Calculations on an In–Zn defect pair (In$_{\mathrm{Ga}}$–Zn$_{\mathrm{Ga}}$) in gallium(III) nitride (charge 0, spin 1/2, about Cs symmetry, nucleus: Ga with 4 N at 1.94 to 1.96 Å, 1.94 Å from the atom with the most spin) with DD-PBE0 on HSE06 geometries yield an e²qQ/h for ⁶⁹Ga of 9.11 MHz and a net spin within the atom's Voronoi cell of -0.006 electrons. Calculations on a Ga atom (bonded to 4 O at 1.82 to 1.89 Å) in amorphous gallium zinc oxide with an atomic Ga:Zn ratio of 1:2 (non-defective cell, melt-quench realization 6) with r²SCAN (remark: such values missed their lab check; a learned potential made the glass) yield a ⁷¹Ga C_Q of -11.2 MHz and an asymmetry parameter of the nuclear quadrupole interaction of 0.86. With PBEsol on HSE06 geometries, we obtain for a Ga–C defect pair (Ga$_{\mathrm{Si}}$–C$_{\mathrm{i}}$) in 4H-carborundum (No. 186) (4H polytype, charge 0, spin 1/2, on the quasi-cubic site of Si, about Cs symmetry, nucleus: Si with 5 C at 1.84 to 1.98 Å, 1.97 Å from the atom with the most spin) a net spin within the atom's Voronoi cell of 0.052 electrons. With HSE06, we obtain for Cu incorporated on the Ge sublattice (Cu$_{\mathrm{Ge}}$) in argutite (germanium oxide) (charge -2, spin 1/2, about C2h symmetry, nucleus: Cu with 6 O at 1.95 to 2.05 Å, part of the defect and with the most spin) (remark: transition-metal guests' couplings missed their lab check; much of the isotropic part may be the PAW potential's error; the orbital term is left out, and may be large) an isotropic hyperfine coupling constant a$_{iso}$ for ⁶³Cu of -243 MHz. With transition-state theory on r2SCAN+rVV10, we obtain for the reaction Zr-O + NH3 → Zr-NH2 + H-O of one molecule with one Zr-O bond in Zr$_2$Al$_2$O$_7$ glass (one typical site with d(Zr–O) = 2.17 Å, CN(attacked Zr) = 8 O, CN(leaving O) = 1 Al + 2 Zr, angles at O = 97° and 112° to this bond) (remark: not checked against measurements; a learned potential made the glass; other bonds change too; includes the molecule's move from another atom, where it may react more easily; the attacked bond doesn't fully break; no tunnelling or back reaction) a common logarithm of the preexponential factor A in s⁻¹ (T = 25 °C, zero-point contribution included) of 14.2, a common logarithm of the preexponential factor A in s⁻¹ (T = 400 °C, zero-point contribution included) of 13.6 and a common logarithm of the preexponential factor A in s⁻¹ (T = 900 °C, zero-point contribution included) of 13.5. With optB88-vdW//rev-vdW-DF2, we obtain for HCOOH* → HCOO* + H* on Ru(10-15) with 2.4 Me-amd per nm² (1.69 nm² cell, Me-amd: N,N'-dimethylacetamidinate) (remark: the same calculation in rev-vdW-DF2 missed its lab check on clean surfaces' barriers; any barrier to entering the layer is left out) an energy of the activated complex relative to the reactant in the gas phase of -0.56 eV. Calculations on the band of the bend of OH bonded to Ga and In (the higher in wavenumber of 2 such; one mode per cell) at the reacting site after the step O-ZrCl3* + H2O → O-ZrCl2(OH)* + HCl (earlier: ZrCl4 binds at O-H and loses Cl as HCl) on amorphous InGaZnO$_4$ surface model (OH coverage = 6.9 nm⁻²) (A$_{cell}$ = 1.2 nm²) with rev-vdW-DF2 (remark: such values missed their lab check in r2SCAN+rVV10; one small patch, and a learned potential made the glass; other bonds also changed, which the equation doesn't show; the product may have lower forms) yield a harmonic frequency of 1090 1/cm. With r2SCAN+rVV10, we obtain for InMe3 adsorbed on β-Si3N4(10-10) with 4.5 NH2 and 4.5 NH per nm² (associative (non-dissociative) adsorption at 0.76 nm⁻²) a surface deformation energy of 0.32 eV, an energy cost of distorting the adsorbate from its free geometry to its adsorbed geometry of 0.27 eV, an adsorbate-slab interaction energy, excluding deformation energies of -1.86 eV and a nonlocal correlation contribution to the adsorption energy (dispersion) of -0.40 eV. Calculations on the Cl-for-O substitution in amorphous In-Zn oxide with 1 In to every 3 Zn with r²SCAN (remark: a learned potential made the glass; not checked against measurements; a lower hop is often missed; one hop doesn't show how mobile it is) yield a standard deviation across sites of the lowest single-hop activation energy of Cl, charge +1 of 0.83 eV. With ωB97M-V/SMD//B3LYP-D4, we obtain for the aqueous cleavage of the Si-N bond of Si(NH2)3-NH2 (a cluster model of silicon nitride) by F⁻ (no further explicit waters, etchant at 1 mol/L, associative path) (remark: this method missed its lab check; with so few waters the barrier may be far off; ωB97M-V's Si-N barriers are far below those from measured etch rates) a largest free energy barrier at 25 °C measured from the reactants or any preceding minimum of 103.7 kJ/mol, a log₁₀(k$_{TST}$/s⁻¹) per bond (25 °C, [etchant] = 1 M) of -5.4 and a log10 of the dilute-limit bimolecular TST rate constant per bond in M⁻¹ s⁻¹ at 25 °C of -5.4. Calculations on a Ga atom (bonded to 5 O; 3.26 Å from the defect) at interstitial H (charge -1; as a hydroxyl; nearest metals Ga at 2.5 Å, In at 2.6 Å, In at 2.6 Å, Ga at 2.6 Å and In at 3.1 Å) in amorphous mixed oxide of indium, gallium and zinc in the atomic proportions 3:1:1 with r²SCAN (remark: such values missed their lab check; a learned potential made the glass; metals trap two of the electrons, and in HSE06 such forms are almost never as stable as charge +1) yield a ⁷¹Ga C_Q of -23.5 MHz and an asymmetry parameter of the nuclear quadrupole interaction of 0.27. Calculations on an interstitial O atom (O$_{\mathrm{i}}$) in aluminium nitride (spin state with total moment 1 μB for defect charge -1 and 0 μB for defect charge -2, metastable form of the defect at charge -1) with HISS (remark: one charge is never the lowest (negative U); such values missed their lab check) yield a luminescence band width at 0 K for capture of an electron by the defect with charge -1 of 0.78 eV and a free-to-bound emission linewidth at 0 K (hole capture in charge state -2) of 0.44 eV.